Q: What does r²SCAN give for β-GaO(OH) (at 300 K)?
A: The cubic anharmonic force as a percentage of the harmonic force at classical thermal displacements is 16, the percentage contribution of four-phonon processes to the scattering of heat-carrying phonons is 5 and the percentage of κ_lat carried by phonon coherences is 2.

Q: What does r²SCAN give for AgIn5S8 in F-43m (at 300 K)?
A: The cubic anharmonic force as a percentage of the harmonic force at classical thermal displacements is 20, the percentage contribution of four-phonon processes to the scattering of heat-carrying phonons is 11 and the percentage of κ_lat carried by phonon coherences is 11.

Task: estimate the r²SCAN+rVV10 result for BaS3 in P-421m (at 600 K).
Answer: cubic anharmonic force as a percentage of the harmonic force at classical thermal displacements 29, percentage contribution of four-phonon processes to the scattering of heat-carrying phonons 13 and percentage of κ_lat carried by phonon coherences 11

Task: estimate the r²SCAN result for Ti(AsO4)F in C2/c (at 300 K).
Answer: cubic anharmonic force as a percentage of the harmonic force at classical thermal displacements 15, percentage contribution of four-phonon processes to the scattering of heat-carrying phonons 12 and percentage of κ_lat carried by phonon coherences 10

Task: estimate the r²SCAN+U result for Hg2Ni2OF6 in Fd-3m (at 300 K).
Answer: cubic anharmonic force as a percentage of the harmonic force at classical thermal displacements 20, percentage contribution of four-phonon processes to the scattering of heat-carrying phonons 12 and percentage of κ_lat carried by phonon coherences 18

Q: What does r²SCAN give for BaSc2Si3O10 in P21/m (at 600 K)?
A: The cubic anharmonic force as a percentage of the harmonic force at classical thermal displacements is 19, the percentage contribution of four-phonon processes to the scattering of heat-carrying phonons is 11 and the percentage of κ_lat carried by phonon coherences is 30.

Task: estimate the r²SCAN result for Sc2Te in Pnma (at 600 K).
Answer: cubic anharmonic force as a percentage of the harmonic force at classical thermal displacements 25, percentage contribution of four-phonon processes to the scattering of heat-carrying phonons 9 and percentage of κ_lat carried by phonon coherences 22

Q: What does r²SCAN+U give for CsCrP2O7 in P21/c (at 300 K)?
A: The cubic anharmonic force as a percentage of the harmonic force at classical thermal displacements is 13, the percentage contribution of four-phonon processes to the scattering of heat-carrying phonons is 13 and the percentage of κ_lat carried by phonon coherences is 23.